When InGa₃NAs₃ (Cm, #8) is calculated with HISS, the mixing enthalpy with respect to Cm Ga₄NAs₃ and Cm In₄NAs₃ is 61.50 meV/atom.